{"compound": "porous organosilicate glass (SiCOH) with a CH3:Si ratio of 2:3 (Si₂₇C₁₈O₄₅H₅₄ model)", "system": "reaction Si-CH3 + H2S → Si-SH + CH4 of one molecule with one Si-CH3 bond, at one 1.84 Å bond picked as typical, with the attacked Si bonded to O at 1.62, O at 1.62, O at 1.64 and C at 1.84 Å, and the leaving C to H at 1.09, H at 1.09, H at 1.09 and Si at 1.84 Å at angles of 111°, 111° and 111° to the bond, with the molecule beside it, before it reacts", "method": "r2SCAN+rVV10", "remark": "the glass is a bond-switching model", "Bader charge on the attacked Si atom [e]": 3.16, "QTAIM charge of the leaving C atom [e]": -0.78, "Bader charge on the S atom of the molecule [e]": 0.00, "Bader charge on the transferred H atom [e]": 0.00}
{"compound": "amorphous HfSiO4", "system": "reaction Si-O + HCl → Si-Cl + H-O of one molecule with one Si-O bond, at one 1.61 Å bond picked for a low transition state, with the attacked Si bonded to 4 O, and the leaving O to 1 Si and 1 Hf at an angle of 109° to the bond, in the product", "method": "r2SCAN+rVV10", "remark": "a learned potential made the glass; other bonds change too; the molecule splits at another bond first; the attacked bond doesn't fully break", "Bader charge on the attacked Si atom [e]": 3.20, "QTAIM charge of the leaving O atom [e]": -1.42, "Bader charge on the Cl atom of the molecule [e]": -0.73, "Bader charge on the transferred H atom [e]": 0.66}
{"compound": "amorphous Hf2Si2O5N2", "system": "reaction Si-O + H2 → Si-H + H-O of one molecule with one Si-O bond, at one 1.61 Å bond picked for a low transition state, with the attacked Si bonded to 3 O and 1 N, and the leaving O to 1 Si and 1 Hf at an angle of 97° to the bond, in the product", "method": "r2SCAN+rVV10", "remark": "a learned potential made the glass; other bonds change too; the attacked bond doesn't fully break", "Bader charge on the attacked Si atom [e]": 3.15, "QTAIM charge of the leaving O atom [e]": -1.45, "q_Bader(attacking H of the molecule) [e]": -0.62, "Bader charge on the transferred H atom [e]": 0.64}
{"compound": "BPSG (Si₂₈B₆P₄O₇₅ model, Si:B:P = 14:3:2)", "system": "reaction Si-O + HCl → Si-Cl + H-O of one molecule with one Si-O bond, post-reaction structure for a 1.61 Å scissile bond chosen as representative, where the attacked silicon had 4 O ligands and the leaving oxygen bound 2 Si at 147° to the bond", "method": "r2SCAN+rVV10", "remark": "the glass is a bond-switching model", "Bader charge on the attacked Si atom [e]": 3.20, "QTAIM charge of the leaving O atom [e]": -1.46, "Bader charge on the Cl atom of the molecule [e]": -0.75, "Bader charge on the transferred H atom [e]": 0.65}
{"compound": "Si₅₂N₅₆H₁₆ supercell representing Si-rich amorphous SiN:H with 13 at% H", "system": "reaction Si-Si + H2 → Si-H + H-Si of one molecule with one Si-Si bond, at one 2.26 Å bond picked for a low transition state, with the attacked Si bonded to 3 N and 1 Si, and the leaving Si to 3 N and 1 Si at angles of 96°, 109° and 122° to the bond, at the transition state", "method": "r2SCAN+rVV10", "remark": "the glass is a bond-switching model; a higher saddle may lie on the way", "Bader charge on the attacked Si atom [e]": 2.83, "QTAIM charge of the leaving Si atom [e]": 2.11, "q_Bader(attacking H of the molecule) [e]": -0.67, "Bader charge on the transferred H atom [e]": 0.15}
{"compound": "silicon oxycarbide (amorphous, 9 at% C, 0 at% H, model formula Si₄₂C₁₀O₆₄)", "system": "reaction Si-C + H2S → Si-SH + H-C of one molecule with one Si-C bond, at one 1.89 Å bond picked as typical, with the attacked Si bonded to 2 O and 2 C, and the leaving C to 4 Si at angles of 82°, 112° and 120° to the bond, at the transition state", "method": "r2SCAN+rVV10", "remark": "the glass is a bond-switching model", "Bader charge on the attacked Si atom [e]": 2.95, "QTAIM charge of the leaving C atom [e]": -2.40, "Bader charge on the S atom of the molecule [e]": -0.35, "Bader charge on the transferred H atom [e]": 0.11}
{"compound": "phosphosilicate glass (P/Si molar ratio 0.125, simulated as Si₃₂P₄O₇₄)", "system": "reaction Si-O + CH3OH → Si-OCH3 + H-O of one molecule with one Si-O bond, in the activated complex for reaction at Si in 4-fold O coordination, cleaving a typical 1.61 Å bond to O that links 2 Si at an angle of 132°", "method": "r2SCAN+rVV10", "remark": "the glass is a bond-switching model", "Bader charge on the attacked Si atom [e]": 3.26, "QTAIM charge of the leaving O atom [e]": -1.52, "Bader charge on the O atom of the molecule [e]": -1.34, "Bader charge on the transferred H atom [e]": 0.64}
{"compound": "non-crystalline SiOₓ of composition x = 1.75 (Si₄₀O₇₀ cell)", "system": "reaction Si-Si + NH3 → Si-NH2 + H-Si of one molecule with one Si-Si bond, at one 2.37 Å bond picked for a low transition state, with the attacked Si bonded to 2 O and 2 Si, and the leaving Si to 3 O and 1 Si at angles of 103°, 112° and 117° to the bond, before the molecule comes", "method": "r2SCAN+rVV10", "remark": "the glass is a bond-switching model", "Bader charge on the attacked Si atom [e]": 1.88, "QTAIM charge of the leaving Si atom [e]": 2.36}